{"formula": "3C-carborundum", "sg": "F4̄3m", "case": "B_Si–Hᵢ center, 3C polytype, defect charge 0, C_3v-symmetric configuration", "xc": "HSE06 at r2SCAN's lattice", "bond length H-C (at the defect) [Å]": 1.085, "bond length B-H (at the defect) [Å]": 1.571}
{"formula": "an extra Ca atom in amorphous Si2N2O", "case": "Fermi level at mid-gap", "xc": "r2SCAN+rVV10 on r2SCAN geometries", "remark": "not checked against measurements; a learned potential made the glass; no lower charge was tried; the guest binds to a flaw of the glass in some cells", "most stable charge state [e]": 0.00}
{"formula": "aqueous conversion of [Fe(NO3)2(H2O)3] (pentagonal bipyramidal, quintet, ligand bound by 4 O) to [Fe(NO3)2(H2O)2] (octahedral, quintet, ligand bound by 4 O)", "case": "balanced by liquid water; ligand, in any protonation state: nitrate", "xc": "ωB97M-V/SMD//B3LYP-D4 with no outer waters", "remark": "not checked against measurements", "standard Gibbs energy change at 25 °C [kJ/mol]": 20.1}
{"formula": "SiMe3(NMe2) adsorbed on bare Ni(100)", "case": "coverage 1.04 per nm², intact", "xc": "r2SCAN+rVV10", "deformation energy of the surface [eV]": 0.21, "deformation energy of the adsorbate [eV]": 0.24, "interaction energy of the deformed adsorbate and surface [eV]": -1.92, "nonlocal dispersion term of the adsorption energy [eV]": -0.67}
{"formula": "GaN (gallium(III) nitride)", "case": "P_N–P_N center, charge 0, Cs symmetry, local vibrational mode: the 2nd highest of 4, in a phonon gap", "xc": "HSE06 at r2SCAN's lattice", "remark": "its lab check passed, but had no case like this", "harmonic wavenumber [cm-1]": 483}
{"formula": "NH₂/H-terminated AlN(101̄0) (one NH₂ on each surface Al, one H on each surface N)", "case": "band of the Hf-N stretch of NH bonded to Al and Hf (one mode per cell) at the reacting site after the step N-H* + N-Hf(NH2)3* → (N)2Hf(NH2)2* + NH3 (earlier: HfCl4 binds at N-H and loses Cl as HCl, then NH3 replaces the grafted group's Cl with NH2, releasing HCl (three times)), lateral cell size 0.9 nm²", "xc": "DFT-PBEsol", "remark": "not checked against measurements; the product may have lower forms; less sure, as it couples to atoms that were held", "infrared intensity (per cell, field normal to the surface) [km/mol]": 13}
{"formula": "a-SiO₂ (4.1 OH/nm²)", "case": "reaction O-H* + SiI4 → O-SiI3* + HI (first ligand exchange), periodic cell with a 1.45 nm² cross section", "xc": "r2SCAN+rVV10", "remark": "one patch of a glass that a learned potential made", "length of the new Si-O bond in the product [Å]": 1.65, "length of the new H-O bond in the product [Å]": 0.97}
{"formula": "OH adsorbed on Al-terminated RuAl(100) precovered with 13.0 O per nm²", "case": "1.07 nm² cell", "xc": "rev-vdW-DF2", "remark": "the surface itself rearranges; an adsorbed state may be short-lived; the layer has a lower arrangement that the search missed; may include a further rebuilding of the surface", "shortest bond from adsorbate O to surface Al [Å]": 1.82, "O-H bond length within the adsorbate [Å]": 0.97}